| formula | space group | system | method | remark | net moment [μB per atom] |
|---|---|---|---|---|---|
| TiFe4Zn | F-43m | +0.8% biaxial strain in the (110) plane | r2SCAN | doubtful | 1.10 |
| MnTe2 | Cmce | -1.6% biaxial strain in the (001) plane | r²SCAN+rVV10 | - | 1.05 |
| CrMn2I6 | C2/m | +1% biaxial strain in the (001) plane | BEEF-vdW | - | 1.56 |
| Pt2PdMn3 | P3m1 | spins ferromagnetic | HSE06 | - | 2.34 |
| EuRh2 | Fd-3m | -1.2% biaxial strain in the (001) plane | PBEsol+U | - | 2.20 |
| NpPd2Ge2 | I4/mmm | - | r2SCAN | - | 0.82 |
| CeZnCd | P63/mmc | on the lattice of CeZnIn | r2SCAN | - | 0.47 |
| ZrMnGe | I4/mmm | - | BEEF-vdW | - | 0.83 |
| LaCoGe | P4/nmm | -2.25% biaxial strain in the (001) plane | rVV10 | - | 0.11 |
| K3MnCl5 | I4/mcm | spins ferromagnetic | HISS | - | 0.56 |
| Zr2FeNi9 | P4/mmm | - | SOGGA | - | 0.40 |
| Fe7Ni | Pmmm | -1% biaxial strain in the (100) plane | PBEsol | - | 2.12 |